Formula, System, Functional, Remark, Shear-type domain boundary energy (Frenkel-Kontorova) [eV/nm], Tensile domain wall energy (Frenkel-Kontorova model) [eV/nm], Domain wall width w_tensile (FK model) [nm]
"two α-In2Se3-type In2S3 layers, the upper one fourfold side up and the lower one fourfold side down, sliding from AbBcA BaCcB to AbBcA CbAaC stacking", "with +4% biaxial strain applied, stacking notation starts at the bottom, capitals mark anions", LDA, not checked against measurements, 0.829, 1.467, 4.69